r2SCAN predicts that the recoil ejection of H2S from the surface of zinc-blende ZnS(110), with one H2S for each top Zn, a third of them split into SH and H (kick along the outward normal to the group H2S as a whole, which has 1 S-Zn bond to the surface and whose S lies 0.76 Å below the highest atom, 1.22 nm² cell at 0 K) (remark: not checked against measurements) has an unrelaxed binding energy of H2S (cost of removal as a neutral unit, all atoms fixed) of 0.94 eV.

rev-vdW-DF2 with HSE06 band edges predicts that Zr_Al in ordered AlSb0.125As0.875 (F-43m, #216) (an ordered alloy, on the 16e site with 4 As neighbours at a mean 2.48 Å, with the pure elements as reservoirs) (remark: not checked against measurements) has a formation energy (EF = Eg/2) of 0.83 eV and a stable charge state q at midgap EF of 1 e.

PBEsol on HSE06 geometries gives Al on Si's site next to B on C's site in 4H-SiC (P63mc) (4H polytype, charge -1, spin 1/2, on the hexagonal site of Si and the quasi-cubic site of C, about Cs symmetry, nucleus: Si with 3 C at 1.89 to 1.91 Å and 1 B at 1.91 Å, 1.91 Å from the atom with the most spin, mean of 2 alike) a Voronoi atomic spin population ρ of 0.021 electrons.

rev-vdW-DF2 predicts that SiCl2(ads) → SiCl(ads) + Cl(ads) on the Rh(100) surface (remark: not checked against measurements) has a surface reaction energy ΔE, each adsorbate in its own cell of -1.33 eV.

RPBE//rev-vdW-DF2 predicts that the reaction Cu(hfac)(vtms)* → Cu(hfac)* + vtms* on Cu(111) (hfac: hexafluoroacetylacetonate, vtms: vinyltrimethylsilane, SiC5H12) (remark: this method puts whole depositions too far uphill) has a surface reaction energy ΔE, each adsorbate in its own cell of 0.13 eV.

r2SCAN predicts that Te_i in cubic cadmium telluride (net spin 1 μB at charge +1 and 0 μB at charge 0) (remark: such energies were too low in their lab check) has a vertical emission energy for radiative capture of an electron by the defect in charge state +1 of 0.76 eV and a vertical photoionisation energy for hole release from charge state +1 of 0.41 eV.

G0W0@ωB97X-D3(BJ)//ωB97X-D3(BJ) predicts that gaseous Hf(OMe)4(NMe3) (name: tetramethoxo(trimethylamine)hafnium) (remark: not checked against measurements) has a binding energy of occupied level 7 counted down from the HOMO, degenerate levels counted once of 13.5 eV, a binding energy of occupied level 8 counted down from the HOMO, degenerate levels counted once of 14.3 eV, a binding energy of occupied level 9 counted down from the HOMO, degenerate levels counted once of 14.5 eV, a binding energy of occupied level 10 counted down from the HOMO, degenerate levels counted once of 14.8 eV, a binding energy of occupied level 11 counted down from the HOMO, degenerate levels counted once of 14.9 eV and a binding energy of occupied level 12 counted down from the HOMO, degenerate levels counted once of 14.9 eV.

rev-vdW-DF2 with HSE06 band edges predicts that Zr_La in cubic lanthanum oxide (Ia-3, #206) (on the 8a site with 6 O neighbours at a mean 2.45 Å, with the pure elements as reservoirs) (remark: a lower state may be missing; not checked against measurements) has a formation energy (EF = Eg/2) of -0.43 eV and a stable charge state q at midgap EF of 1 e.

r2SCAN gives a Ga atom (bonded to 5 O; 2.58 Å from the defect) at interstitial H (charge -1; as a hydroxyl; nearest metals Ga at 2.4 Å, Zn at 2.5 Å, Zn at 2.5 Å, Ga at 2.6 Å and Ga at 2.7 Å) in amorphous Ga-Zn-O with Ga:Zn = 5:1 (remark: such values missed their lab check; a learned potential made the glass; metals trap two of the electrons; includes a lasting rearrangement of the glass) a ⁷¹Ga C_Q of -11.2 MHz and an electric field gradient asymmetry parameter of 0.78.

HISS gives Cr_B in boron nitride (BN) (F-43m, #216) (net spin 4 μB at charge -1 and 5 μB at charge -2) (remark: this method missed its lab check) a (-1/-2) CTL above the VBM of 6.36 eV and a (-1/-2) CTL below the CBM of 0.29 eV.

PBEsol on r²SCAN geometries gives Sb_Ru in a-Ru72B28 (mean over sites) (remark: not checked against measurements; a learned potential made the glass; some hops differ from the host atom's; sites were chosen for an easy hop of the host's atom) a defect-pair binding energy with a neighbouring V_Ru (positive: attractive, negative: repulsive) of 0.55 eV.

r²SCAN+rVV10 gives a rearranged form of bare monoclinic ZrO2(001), after replacing 11.2 O per nm² by S (1.07 nm² cell) (remark: a rebuilt layer, which a real surface needn't reach; from a provisional projection) a mean S-Zr ICOHP for added S bonded to 3 Zr of -3.60 eV and an avg. S-Zr bond order from ICOBI, added S on 3 Zr of 0.68.

LAK on r²SCAN geometries gives an O atom (bonded to 3 In and 1 Ga; 3.31 Å from the defect) at interstitial H (charge -1; as a hydroxyl; nearest metals In at 2.8 Å, In at 2.9 Å, Ga at 2.9 Å, In at 3.0 Å and In at 3.1 Å) in amorphous In-Ga-O with In:Ga = 2:1 (remark: such values missed their lab check; a learned potential made the glass; metals trap two of the electrons, and in HSE06 such forms are almost never as stable as charge +1; includes a lasting rearrangement of the glass) a ¹⁷O NMR quadrupolar coupling parameter C_Q of 2.76 MHz.

r2SCAN predicts that an O atom (bonded to 1 In, 1 Ga and 1 Zn at 1.81 to 2.08 Å) in a-InGaZnO (In:Ga:Zn = 3:1:1) (defect-free, quenched sample 6) (remark: such values missed their lab check; a learned potential made the glass) has a ¹⁷O NMR quadrupolar coupling parameter C_Q of 4.57 MHz and an electric field gradient asymmetry parameter of 0.45.

r²SCAN-D4/SMD//B3LYP-D4 predicts that the aqueous cleavage of the Si-C bond of Si(OH)3-CH3 (a cluster model of a low-k organosilicate) by acid hydrolysis with H3O⁺ (no further explicit waters, etchant at 1 mol/L, direct path with no adduct) (remark: this method missed its lab check; the change with temperature is unreliable; a structure keeps a stray imaginary mode; with so few waters the barrier may be far off) has a log₁₀(k_TST/s⁻¹) per bond (80 °C, [etchant] = 1 M) of -4.6 and a log₁₀(k_TST/s⁻¹) per bond (160 °C, [etchant] = 1 M) of -1.7.

ωB97X-D3(BJ) predicts that the complex of Pt(CH3)2(CO)2 with atomic oxygen that precedes the gas-phase abstraction yielding Pt(CH2)(CH3)(CO)2 and OH (triplet) has an entropy with respect to the infinitely separated reactants (298 K, 1 bar) of -111.0 J/(mol K), a length of the additional Pt-O bond between the two reactants of 2.16 Å, a Pt-O Mayer bond order (extra bond between the reactants) of 0.64, a net charge of the first reactant fragment from Hirshfeld population analysis of 0.26 e and an excess of spin-up over spin-down electrons on the first reactant's atoms of 0.60.

RPBE ΔSCF on r²SCAN+rVV10 geometries gives a C atom (bonded to 3 F and C; one of 2 alike) of intact adsorbed hexafluoroacetylacetone (enol) on bare NiAl(110) (coverage 1.08 per nm²) (remark: not checked against measurements) a core-level C 1s binding-energy shift (relative to C bonded to 3 F and C in gaseous Hhfac, a mean over 2 such atoms, after adding the adsorbate-free surface's work function) of -2.56 eV.

r²SCAN on r²SCAN+rVV10 geometries gives a surface Ge atom (bonded to Cl and 2 Si, and to O of the adsorbate; 2.1 Å below the adsorbate-free surface's top heavy atom) beside reacted RuO4 (split into O2Ru (on Ge and Si), O (on Ge and Si) and O (on Si)) on Cl-terminated Si0.5Ge0.5(100)-(2×1) (one Cl per dimer atom) (coverage 0.82 per nm²) (remark: one random arrangement of the alloy; other products may be lower) a Bader effective charge of germanium in the ground state of 0.77 e and a Bader charge of Ge with the core hole (hole charge included) of 0.48 e.

r²SCAN molecular dynamics gives the recoil ejection of W from the surface of initially clean W(110) with 7.1 F atoms added per nm² (kick along the outward normal to the W atom, which has 10 W-W and 2 W-F bonds to the surface and lies 1.55 Å below the highest atom, 0.85 nm² cell at 0 K, one trajectory after a recoil of 11.98 eV, the departing fragment being the kicked atoms with any ligands that hung on them, less any that have broken away) a KE_⊥ of the departing fragment at 169.57 fs of 0.85 eV, a KE_⊥ of the departing fragment at 231.68 fs of 0.36 eV and a KE_⊥ of the departing fragment at 316.67 fs of 0.26 eV.

optB88-vdW//rev-vdW-DF2 gives the reaction Al(C2H5)* → Al* + C2H5* on Al-terminated Ni2Al3(10-11) (remark: the same calculation in rev-vdW-DF2 missed its lab check; the barrier may be too low, as DFT didn't follow the whole path) a transition-state energy relative to the adsorbed reactant of 0.75 eV.

PBEsol gives a perovskite BaTiO3 supercell of 8 formula units with 1 Ti replaced by Al and 1 H added interstitially (lowest arrangement found, stress-free, space group P1) (remark: not checked against measurements) a softest optical mode frequency at Γ (41 atoms per cell, LO-TO splitting not included) of 81 1/cm and a max. optical phonon freq. at Γ (41-atom cell, no NAC) of 3388 1/cm.

r²SCAN+rVV10 predicts that a single Ag adatom on bare anatase TiO2(101) (remark: this method missed its lab check on metal adatoms) has an adatom binding energy relative to the free atom (negative = bound) of -1.282 eV.

HSE06 on r²SCAN geometries predicts that the recoil ejection of O from the surface of fluorinated α-Al2O3(0001) slab with 15.3 nm⁻² bridging F (kick 25° from the outward normal at a random open azimuth to the O atom, which has 4 O-Al bonds to the surface and lies 2.07 Å below the highest atom, 1.37 nm² cell at 0 K) (remark: not checked against measurements) has an unrelaxed removal energy of neutral O (all atoms fixed) of 9.94 eV.

r²SCAN+rVV10 gives a C atom (bonded to 3 H and Pt; C-Pt 2.06 Å; one of 2 alike) of intact adsorbed Pt(MeCp)Me3 on pristine GaAs(110) (coverage 0.74 per nm²) (remark: partly dissociated, with a bond stretched by over 18%) an interatomic distance between bonded C and H atoms of 1.09 Å and a vertical distance above the highest heavy atom of the adsorbate-free surface of 4.2 Å.